First-principles data

## dissociative electron capture by gaseous AsFBr to give AsBr⁻ and atomic fluorine
CCSD(T)//ωB97X-D3(BJ) results
remark: not checked against measurements
thermodynamic threshold (T = 0 K): 2.90 eV

## clean W(110), reaction Hf(NO3)4 → HfN4O12* (with its ring open) at a full inhibitor layer of butanethiol (bound by BuSH → C4H9* + S* + ½ H2; 2.7 per nm²), 1.48 nm² supercell, gas pressure 10 Pa
transition-state theory on r2SCAN+rVV10 results
remark: not checked against measurements; a product has no bond to the surface, and might desorb; an upper limit; other bonds change too; the adsorbed precursor is ionized, so this holds only at about one per cell; with estimated vibrations
log₁₀ of the net reaction rate per surface site (s⁻¹) at 150 °C, side reactions ignored: 4.1
log₁₀ of the net reaction rate per surface site (s⁻¹) at 250 °C, side reactions ignored: 4.0
log₁₀ of the net reaction rate per surface site (s⁻¹) at 350 °C, side reactions ignored: 4.0

## amorphous InGaZnO4 of low density (5.24 g/cm³), Zn atom (bonded to 4 O; 3.86 Å from the defect) at an O vacancy holding one H (charge -1; as H on metal; the missing O was bonded to 1 In, 1 Ga and 1 Zn; nearest metals In at 1.5 Å, Ga at 1.7 Å, Zn at 1.9 Å, Zn at 3.4 Å and Zn at 3.4 Å)
r²SCAN results
remark: such values missed their lab check; a learned potential made the glass; metals trap two of the electrons, and in HSE06 such forms are almost never as stable as charge +1
electric quadrupole interaction constant C_Q(⁶⁷Zn): -22.3 MHz
quadrupole asymmetry parameter η: 0.54

## clean Cu(111), reaction [C5H9O2]* + Hf(NMe2)4 → NMe2* + [C5H9O2]Hf(NMe2)3* (Hf(NMe2)4 = tetrakis(dimethylamido)hafnium) at a full inhibitor layer of pivalic acid (bound by tBuCOOH → C5H9O2* + ½ H2; 3.4 per nm²), cell footprint 1.48 nm²
rev-vdW-DF2//r2SCAN+rVV10 results
remark: not checked against measurements
reaction energy from the separated reactants to the adsorbed products: 0.08 eV

## amorphous gallium zinc oxide with an atomic Ga:Zn ratio of 1:1, O atom (bonded to 2 Ga and 1 Zn; 3.54 Å from the defect) at an O vacancy (charge +2; the missing O was bonded to 1 Ga and 3 Zn; nearest metals Ga at 2.5 Å, Zn at 2.6 Å, Zn at 2.7 Å, Zn at 2.8 Å and Ga at 3.6 Å)
r²SCAN results
remark: such values missed their lab check; a learned potential made the glass; includes a lasting rearrangement of the glass
¹⁷O quadrupole coupling constant (C_Q): 5.03 MHz
quadrupole asymmetry parameter η: 0.65

## clean Mo(110), B atom (bonded to 3 F, and to 3 Mo of the surface) of intact adsorbed BF3, surface coverage 0.89 nm⁻²
PBEsol ΔSCF on r2SCAN+rVV10 geometries results
remark: not checked against measurements
B 1s BE shift from B with 3 bonded F neighbors in BF₃ vapor (WF of the adsorbate-free surface added): -5.20 eV

## hydroxylated α-cristobalite SiO₂(101) (4.9 OH/nm², single silanols), etch step (*O)3Si(OH) + H2O(g) + NH3(g) → (*O)2Si(OH)2 + *OH + NH3(g) (H2O breaking the Si-O back bond, with NH3 as the proton's relay), computational cell spanning 1.63 nm² in the surface plane
r2SCAN+rVV10 results
ΔE_ZPE, adsorbed reactant to TS: -0.02 eV
ΔZPE (separated reactants → TS): 0.17 eV
zero-point vibrational energy (ZPVE) correction to the coadsorption energy of the two unreacted molecules: 0.18 eV
ZPE correction to the reaction energy (separated reactants → separated products): 0.12 eV

## bare AlN(101̄0) surface, N atom (bonded to H and 2 C, and to Al of the surface; donating an H bond to N) of intact adsorbed HNMe2, surface coverage 1.08 nm⁻²
r2SCAN+rVV10 results
length of the N–H bond: 1.05 Å
length of the N–C bond: 1.47 Å
bond length between adsorbate N and surface Al: 1.99 Å
H···acceptor distance of the hydrogen bond donated to N: 1.91 Å
height h above the top non-H atom of the adsorbate-free slab: 1.8 Å

## amorphous In-Ga-Zn oxide (In:Ga:Zn = 2:2:1), In atom (bonded to 5 O; 3.47 Å from the defect) at interstitial H (charge -1; as a hydroxyl; nearest metals Ga at 2.4 Å, In at 2.4 Å, Zn at 2.5 Å, Zn at 2.7 Å and In at 3.1 Å)
HSE06 on r2SCAN geometries results
remark: such values missed their lab check, which had only other elements; a learned potential made the glass; metals trap two of the electrons, and in HSE06 such forms are almost never as stable as charge +1; includes a lasting rearrangement of the glass
¹¹⁵In NMR quadrupolar coupling parameter C_Q: -265 MHz

## cubic TiC (titanium(IV) carbide) (Fm3̄m), brittle cleavage parallel to the (100) crystallographic plane, both surfaces Ti–C terminated, initial interplanar distance 2.16 Å at the cleavage plane
RPBE on rescaled r2SCAN geometries results
remark: not checked against measurements
ideal work of separation to form two surfaces relaxed with (1×1) periodicity: 2.84 J/m2
unrelaxed work of separation (both surfaces combined): 3.13 J/m2
peak cohesive stress in unrelaxed cleavage, approximated by the stress at r2SCAN's peak-stress opening: 28.0 GPa

## orthorhombic Ni₂Si (dinickel silicide) (Pnma), no deviation from stoichiometry
RPBE + transition-state theory with r2SCAN vibrations results
remark: the same calculation in r2SCAN missed its lab check on diffusion in compounds; a lower path may exist
activation energy for net-transport (non-tracer) diffusion of whole formula units along the c axis at 300 °C: 2.49 eV
lg(D∥c/(cm²/s)) for net, non-tracer transport of complete formula units, T = 100 °C: -35.4
lg(D∥c/(cm²/s)) for net, non-tracer transport of complete formula units, T = 300 °C: -23.7
lg(D∥c/(cm²/s)) for net, non-tracer transport of complete formula units, T = 400 °C: -20.4

## Fe-substituted m-phase ZrO₂ (P21/c) with a Fe cation fraction of 6.25% and a compensating O-vacancy fraction of 1.56%, σ = 0, single SQS configuration, Zr₃₀Fe₂O₆₃
HSE06 on r2SCAN+rVV10 geometries results
remark: not checked against measurements
highest occupied level relative to that of the polar Pca2_1 phase, aligned at the anions: -0.05 eV
ΔE_CBM vs polar Pca21 phase (anion alignment): -0.24 eV

## Al(CH₃)₃* dissociation to Al(CH₃)₂* and CH₃* on Al–Co-terminated CoAl(110) with an adlayer of 14.3 Al atoms nm⁻², 0.91 nm² of surface per periodic cell
r2SCAN+rVV10//rev-vdW-DF2 results
remark: the same calculation in rev-vdW-DF2 missed its lab check on clean surfaces' barriers; an adsorbed state may be short-lived; it may split as it lands; no saddle, as the path falls straight to the products; the slab's lower magnetic state isn't used; DFT didn't follow the whole path; the top lies below the separated reactants or products
energy barrier of the proposed pathway from the adsorbed reactant: -0.01 eV

## the gas-phase dissociation SiH3(Me-amd)⁻ → SiH3 + Me-amd⁻, Me-amd: N,N'-dimethylacetamidinato
ωB97M-V//ωB97X-D3(BJ) results
remark: not checked against measurements; the ion is at best metastable; a dipole-bound anion wouldn't show in this basis
0 K dissociation energy: 1.52 eV

## restructured bare (001) surface of monoclinic HfO₂ following uptake of 5.7 HF per nm², simulation cell with a 1.05 nm² cross-section parallel to the surface
r2SCAN+rVV10 results
remark: a rebuilt layer, which a real surface needn't reach
mean net atomic charge (Bader) of added F with 2 Hf neighbours: -0.77 e
average F–Hf distance for added F with 2 bonded Hf neighbours: 2.142 Å

## wz-AlN:Be,Ti with 8.33% Be and 8.33% Ti as percentages of all cation sites, σ = 0, single SQS configuration, Al₄₀Be₄Ti₄N₄₈
HSE results
remark: the same calculation in r2SCAN+rVV10 missed its lab check
electromechanical coupling coefficient k_t²: 8.6 %